Simulation summary

[PBE] Al2GaInSe6 (space group Cm), +2.4% biaxial strain in the (001) plane, other dimensions held: electron band mass = 0.23 m0
[PET-OMAD-S (machine-learned potential)] NiCo2Si6 (space group Immm), at 5 GPa: cell volume per atom = 12.3 Å³/atom
[SCAN] TlMgLa2 (space group Fm-3m): electronic DOS in a window of about ±0.2 eV centered on the Fermi energy = 0.904 states/eV per atom, average electron speed at the Fermi level = 2.210 10⁵ m/s
[WC] PdFe (space group R-3m), -3% biaxial strain in the (10-10) plane: electronic DOS in a window of about ±0.2 eV centered on the Fermi energy = 0.948 states/eV per atom, average electron speed at the Fermi level = 3.622 10⁵ m/s, degree of spin polarisation around EF = -70.65 %, largest atomic spin magnetic moment = 2.944 Bohr magnetons; vs observed: unstrained PdFe (CuAuI type, P4/mmm): ordered moment 2.85 μB (for Fe)
[PBEsol] Al4Ni3Co (space group P4/mmm): cell volume per atom = 11.6 Å³/atom
[MACE-MPA-0+D3(BJ) (machine-learned potential)] ZrAl2SrO6 (space group P4/mmm): K0 = 195 GPa
[PBEsol] PbMg (space group Pmma), -1% uniaxial strain along [010]: electronic DOS in a window of about ±0.2 eV centered on the Fermi energy = 0.425 states/eV per atom, average electron speed at the Fermi level = 11.43 10⁵ m/s
[SevenNet-l3i5 (machine-learned potential)] CaO: heat of formation = -2.96 eV/atom; vs observed: formation enthalpy -634.9 kJ/mol, or -3.29 eV/atom (cubic, 298 K)
[PBE] ZnCd3SeTe3 (space group R3m): mh* (harmonic average over directions) = 0.136 m0
[PET-OMat-S+D3(BJ) (machine-learned potential)] Ga3AlP2As2 (space group Cm): cell volume per atom = 21.5 Å³/atom
[PBE] AlScO3 (space group R3c): ΘD (elastic) = 764.6 K
[revTPSS] Hg2Mg4SeSTe4 (space group C2): mh* (harmonic average over directions) = 0.325 m0